{"compound": "amorphous silicon-nitrogen-oxygen (40 at.% Si, 40 at.% N and 20 at.% O)", "system": "Au replacing Si (Au(Si)), mean over sites", "method": "HSE06", "remark": "this method missed its lab check in oxides; a learned potential made the glass", "ε_vert(-1→-2) − E_VBM [eV]": 3.92, "vertical charge transition level below the CBM, charge -1 to -2 [eV]": 0.76, "ε_vert(-2→-1) − E_VBM [eV]": 1.40, "vertical charge transition level below the CBM, charge -2 to -1 [eV]": 3.28}
{"compound": "amorphous tin-oxygen (33.3 at.% Sn and 66.7 at.% O)", "system": "Cl in an interstitial position (Cl(i))", "method": "HSE06", "remark": "this method missed its lab check; a learned potential made the glass", "trap level σ over sites (vertical transition -1 → 0, energies from Ev) [eV]": 0.22}